formula & space group & system & functional & result \\
\hline
Cu2O & Pn-3m & Mg substituting for Cu, 1 in 16 & PBEsol & a 4.263 Å; doped-site bond distance d$_{avg}$, averaged over the 2 nearest neighbours 1.915 Å; volume change per atom 2.133 % \\
cubic TbLaCo$_{4}$ & F-43m, no. 216 & strontium replacing terbium, 1/4 substitution & SevenNet-l3i5 (machine-learned potential) & ΔE$_{sub}$ 1.12 eV \\